Task: estimate the r²SCAN result for Al2C3Th2 (Pnnm, No. 58).
Answer: avg. Bader vol. (Th) 19.6 Å3, avg. Bader vol. (Al) 9.0 Å3 and avg. Bader vol. (C) 17.8 Å3

Task: estimate the r²SCAN+U result for Mg30CoTiO32 (P4/mmm).
Answer: m(Co) 1.84 μB and m(Ti) 0.69 μB

Task: estimate the r²SCAN result for AgCuZn2 (P4/mmm, No. 123).
Answer: density of states at the Fermi energy 0.24 per eV per atom

Q: What does r²SCAN give for W5Rh6Pt (Immm)?
A: The W 5d electron count per atom (filled states) is 4.8, the occupied W 5d band centre relative to EF is -3.23 eV, the Rh 4d electron count per atom (filled states) is 8.2, the occupied Rh 4d band centre relative to EF is -3.39 eV, the Pt 5d electron count per atom (filled states) is 8.8 and the occupied Pt 5d band centre relative to EF is -4.17 eV.

Q: What does r²SCAN+U shifted to the HSE06 gap give for CrCs2F10H4 (P21/c, No. 14)?
A: The index of refraction along c at a wavelength of 589 nm is 1.43, the refractive index nb at 589 nm is 1.48 and the refractive index along a* (λ = 589 nm) is 1.51.

Q: What does r²SCAN give for NbPd2Rh (P4/mmm, No. 123)?
A: The avg. Bader vol. (Nb) is 12.6 Å3, the avg. Bader vol. (Rh) is 16.1 Å3 and the avg. Bader vol. (Pd) is 15.6 Å3.

Q: What does r²SCAN give for Nb5Ga2As (I4/mcm)?
A: The ρ × λ (worst axis) is 37.4 ×10⁻¹⁶ Ω m².

Task: estimate the r²SCAN with spin–orbit coupling result for FeHf2Ru (P4/mmm, No. 123).
Answer: MCA constant -1.09 MJ/m³ and E_MAE -0.44 meV per magnetic atom

Q: What does r²SCAN give for Ag6AuGa (P4/mmm, No. 123)?
A: The plasma frequency ωp is 6.89 eV, the root mean square (RMS) electron velocity on the Fermi surface is 11.4 ×10⁵ m/s, the λ × ρ0 is 12.1 ×10⁻¹⁶ Ω m², the lowest plasma frequency ωp is 6.63 eV, the Drude plasma energy (maximum over directions) is 7.39 eV and the ρλ product along the best axis is 10.8 ×10⁻¹⁶ Ω m².

Q: What does r²SCAN give for Ca4RhP (P4/mmm)?
A: The ratio of absorption cross-section to particle volume for a small sphere suspended in water at wavelengths of 400 to 700 nm is 18 μm²/μm³ and the ratio of absorption cross-section to particle volume for a small sphere suspended in water at wavelengths of 700 to 1350 nm is 10 μm²/μm³.

Task: estimate the r²SCAN result for Au2Ca4Rh (R-3m, No. 166).
Answer: bulk modulus B0 47 GPa

Q: What does r²SCAN give for AgBiOTe (P4/nmm, No. 129)?
A: The hole effective mass in the ab plane is 0.31 m_e and the hole effective mass along c is 2.2 m_e.